When Sc2Nb3Si4 (space group P21/c) is calculated with GGA-PBE, the average volume per atom is 16.9 Å^3/atom.

We ran GGA-PBE on Ca$_2$PdAg (space group Fm-3m) and found that its average volume per atom is 23.9 Å^3/atom.